Calculated properties

## isolated Al₂O₃(010) slab of 10 cation layers built from the θ phase (C2/m), 3 adsorbed HF per face per 64 Å² surface unit cell, indices based on a 11.8 × 2.9 × 5.6 Å unit cell
PBEsol on r2SCAN+rVV10 geometries results
remark: not checked against measurements
surface energy γ (mean of both faces, relative to the crystal and free HF at 0 K): 0.17 J m⁻²
energy relative to bulk corundum (α phase, R3̄c) and isolated HF at 0 K: 128.8 meV per cation
energy of the parent crystal relative to bulk α (corundum, R3̄c): 94.7 meV per cation
average adsorption energy E_ads per HF molecule, referenced to the clean slab (negative if favourable): -2.132 eV